crystal, space group, method, F_vib including zero-point energy at 50 K [meV/atom], F_vib including zero-point energy at 100 K [meV/atom], F_vib including zero-point energy at 200 K [meV/atom], F_vib including zero-point energy at 298 K [meV/atom], F_vib including zero-point energy at 600 K [meV/atom], F_vib including zero-point energy at 1000 K [meV/atom]
rhombohedral Ge4Te3Se, No. 160, r2SCAN+rVV10, 19, 12, -16, -56, -222, -503